compound  space group  method  remark  ΔHf [eV atom⁻¹]
Pt3SeS3Te2  P3m1, #156  SevenNet-l3i5 (machine-learned potential)  doubtful: it includes the strain energy of another functional's geometry  -0.3
Ca2Se3  P-1, #2  DFT (PBEsol)  -  -1.5